Calculations on a neutral H interstitial in Nb3C2 (R-3c) (40-atom cell) with r²SCAN-L yield a density of states within about 0.4 eV of the Fermi energy of 0.432 states/eV per atom.

Calculations on neutral B at an interstitial site (B_i) in tetragonal HfCuAl5 (P4/mmm, #123) (28 atoms/cell) with rev-vdW-DF2 yield a density of states within about 0.4 eV of the Fermi energy of 0.400 states/eV per atom.

Calculations on a Co atom occupying an In lattice site (Co_In) (site 1 of 2) in super-Cmcm indium monoantimonide (1 out of 12) with DFT-r2SCAN yield a density of states within about 0.4 eV of the Fermi energy of 0.415 states/eV per atom.

Calculations on a neutral native O interstitial (O_i) in rhombohedral Ba3SbO6 (R-3, #148) (30 atoms/cell) with DFT (LDA) yield a density of states within about 0.4 eV of the Fermi energy of 0.536 states/eV per atom.

Calculations on Mn4AlSnC2 (P-6m2) with mTASK (remark: not the ground state) yield a density of states within about 0.4 eV of the Fermi energy of 0.395 states/eV per atom, a spin polarization P close to the Fermi level of 9.67 % and a maximum atom-resolved spin moment of 3.437 μ_B.

Calculations on a neutral W monovacancy (V_W) in hexagonal HfNb2WN4 (P-6m2, #187) (32 atoms/cell) with SOGGA11 yield a density of states within about 0.4 eV of the Fermi energy of 0.303 states/eV per atom.

Calculations on Pb substituting for Bi in BiNiF6 (R-3) (1 in 4) with DFT-r2SCAN (remark: doubtful) yield a density of states within about 0.4 eV of the Fermi energy of 0.194 states/eV per atom, a spin polarization P close to the Fermi level of 59.94 % and a net spin magnetisation per cell of 5 μ_B.

Calculations on Cu2SiTe3 (Cm) with DFT-PBEsol yield a density of states within about 0.4 eV of the Fermi energy of 0.184 states/eV per atom.

With GFN1-xTB (tight binding), we obtain for a Ga atom occupying a Sn lattice site (Ga_Sn) in trigonal TiSnPt2Se8 (P3m1, #156) (1 out of 4) (remark: doubtful: it relaxed to a cell whose proportions differ from the given one's by over 8%) a density of states within about 0.4 eV of the Fermi energy of 0.781 states/eV per atom.

Calculations on a Mo atom occupying an Al lattice site (Mo_Al) in H-phase Ti2AlN (1 out of 8) with rMS-RPBEl yield a density of states within about 0.4 eV of the Fermi energy of 0.457 states/eV per atom.

Calculations on a Ge atom occupying a Co lattice site (Ge_Co) in Heusler TaCo2Al (1 out of 16) with DFT-PBEsol yield a density of states within about 0.4 eV of the Fermi energy of 0.618 states/eV per atom, a spin polarization P close to the Fermi level of -20.09 %, a net spin magnetisation per cell of 13.78 μ_B and a maximum atom-resolved spin moment of 1.021 μ_B.

With HISS, we obtain for a neutral La monovacancy (V_La) (11-fold site) in monoclinic LiLa3Ti4O12 (Cm, #8) (40 atoms/cell) a density of states within about 0.4 eV of the Fermi energy of 0.163 states/eV per atom.

With DFT-PBEsol, we obtain for a S atom occupying an O lattice site (S_O) (next to 2 Cr and 1 Ta) in orthorhombic ZrTaCr2O8 (Cmmm, #65) (1 out of 16) (remark: doubtful: it relaxed to a cell whose proportions differ from the given one's by over 8%) a density of states within about 0.4 eV of the Fermi energy of 0.258 states/eV per atom, a spin polarization P close to the Fermi level of 99.93 %, a net spin magnetisation per cell of 10 μ_B and a maximum atom-resolved spin moment of 2.216 μ_B.

With DFT-HSE06, we obtain for a Fe atom occupying a Ga lattice site (Fe_Ga) in tetragonal Ni2GaO4 (I4_1/amd, #141) (1 out of 4) a density of states within about 0.4 eV of the Fermi energy of 0.209 states/eV per atom, a spin polarization P close to the Fermi level of 100 %, a net spin magnetisation per cell of 17 μ_B and a maximum atom-resolved spin moment of 3.985 μ_B.

Calculations on a Sn atom occupying a Mg lattice site (Sn_Mg) in tetragonal BaMg2Ge2 (I4/mmm, #139) (1 out of 10) with DFT-PBEsol yield a density of states within about 0.4 eV of the Fermi energy of 0.402 states/eV per atom.

With optB88-vdW, we obtain for CaPt2ZnSi (P4/nmm) a density of states within about 0.4 eV of the Fermi energy of 0.466 states/eV per atom.

Calculations on trigonal Zr6FeSi2 (P31m, #157) with rMS-RPBEl yield a density of states within about 0.4 eV of the Fermi energy of 1.038 states/eV per atom.

Calculations on neutral Al on the Nb site (Al_Nb) in hexagonal Nb2NiAl3 (P6_3/mmc, #194) (36 atoms/cell) with BEEF-vdW yield a density of states within about 0.4 eV of the Fermi energy of 0.531 states/eV per atom.

With DFT-HSE06, we obtain for V2Ir9Zn (P4/mmm) a density of states within about 0.4 eV of the Fermi energy of 0.536 states/eV per atom.

Calculations on a neutral Ge-on-C antisite in SnSi4C2Ge3 (Cm) (30-atom cell) with optPBE-vdW yield a density of states within about 0.4 eV of the Fermi energy of 0.146 states/eV per atom.

With DFT-r2SCAN, we obtain for hexagonal Ti6CoGa2 (P-62m, #189) a density of states within about 0.4 eV of the Fermi energy of 1.104 states/eV per atom.

With DFT-PBEsol, we obtain for neutral Ag on the Ca site (Ag_Ca) in tetragonal Ca2AgGa3Al4 (P-4m2, #115) (30 atoms/cell) a density of states within about 0.4 eV of the Fermi energy of 0.284 states/eV per atom.

With DFT-PBEsol, we obtain for a P atom occupying a C lattice site (P_C) (next to 3 Mo and 3 Ti) in hexagonal Ti2MoC2Si (P-6m2, #187) (1 out of 16) a density of states within about 0.4 eV of the Fermi energy of 0.398 states/eV per atom.

Calculations on B substituting for C in Hf4C2SbTe (P-6m2) (1 in 8) with optPBE-vdW yield a density of states within about 0.4 eV of the Fermi energy of 0.364 states/eV per atom.

Calculations on a vanadium atom occupying a Ta lattice site (site 1 of 2) in trigonal Ta2WMoS8 (P3m1, #156) (1 out of 6) with rVV10 (remark: doubtful: the run may have ended in a false, metastable or unconverged electronic or spin state) yield a density of states within about 0.4 eV of the Fermi energy of 0.297 states/eV per atom, a spin polarization P close to the Fermi level of -4.93 % and a net spin magnetisation per cell of 1.546 μ_B.

Calculations on a Mo atom occupying a Sc lattice site (Mo_Sc) (site 3 of 3) in triclinic Sc5O2 (P-1, #2) (1 out of 20) with DFT-r2SCAN yield a density of states within about 0.4 eV of the Fermi energy of 0.874 states/eV per atom.

Calculations on neutral Si on the Co site (Si_Co) in monoclinic CoAlSi (P2_1/m, #11) (36 atoms/cell) with DFT (LDA) yield a density of states within about 0.4 eV of the Fermi energy of 0.424 states/eV per atom.

Calculations on hexagonal Ta2CN (P-6m2, #187) with r²SCAN+D3(BJ)-ATM yield a density of states within about 0.4 eV of the Fermi energy of 0.488 states/eV per atom.

Calculations on a Pb atom occupying a Sn lattice site (Pb_Sn) (site 1 of 3) in monoclinic Sn5HgSe6 (C2/m, #12) (1 out of 15) with DFT-HSE06 yield a density of states within about 0.4 eV of the Fermi energy of 0.102 states/eV per atom.

With DFT-HSE06, we obtain for a neutral As-on-Te antisite in Sc8As3PTe3 (R-3m) (30-atom cell) a density of states within about 0.4 eV of the Fermi energy of 0.411 states/eV per atom.

Calculations on a neutral O interstitial in Ti3Si (Pm-3n) (32-atom cell) with r²SCAN-L yield a density of states within about 0.4 eV of the Fermi energy of 1.277 states/eV per atom.

Calculations on a Zn atom occupying a Ge lattice site (Zn_Ge) in tetragonal SrMg6Ge2 (P4/mmm, #123) (1 out of 8) with r²SCAN+SOC yield a density of states within about 0.4 eV of the Fermi energy of 0.302 states/eV per atom.